## a-SiO₂ functionalized with OH at 4.1 groups/nm², Si atom (in C3H9O3Si; bonded to 3 O, and to O of the surface) of the adsorbed product of the step O-H* + SiPh(OMe)3 → O-Si(OMe)3* + C6H6, coverage 0.69 per nm²
PBEsol ΔSCF on r2SCAN+rVV10 geometries results
remark: not checked against measurements; one small patch, and a learned potential made the glass; the surface is metastable, as it has a lower form; the product may have lower forms
core-level Si 2p3/2 binding-energy shift (relative to Si bonded to 3 O and C in gaseous SiPh(OMe)3): 1.03 eV

## bare Ru(0001), Si atom (in C4H11OSi; bonded to O and 2 C, and to 2 Ru of the surface) of reacted SiMe3(OEt) (split into C4H11OSi (on Ru) and CH3 (on Ru)), coverage 0.99 per nm²
PBEsol ΔSCF on r2SCAN+rVV10 geometries results
remark: not checked against measurements; other products may be lower
core-level Si 2p3/2 binding-energy shift (relative to Si bonded to O and 3 C in gaseous SiMe3(OEt), after adding the adsorbate-free surface's work function): -1.15 eV

## a-Al₂O₃ functionalized with OH at 7.2 groups/nm², Si atom (bonded to O and 3 C) of intact adsorbed SiMe3(OEt), coverage 0.90 per nm²
r2SCAN ΔSCF on r2SCAN+rVV10 geometries results
remark: not checked against measurements; one small patch, and a learned potential made the glass; the surface is metastable, as it has a lower form
core-level Si 2p3/2 binding-energy shift (relative to Si bonded to O and 3 C in gaseous SiMe3(OEt)): 0.51 eV
initial-state part of the Si 2p3/2 shift (relative to Si bonded to O and 3 C in gaseous SiMe3(OEt)): 1.27 eV
final-state (screening) part of the Si 2p3/2 shift (relative to Si bonded to O and 3 C in gaseous SiMe3(OEt)): -0.76 eV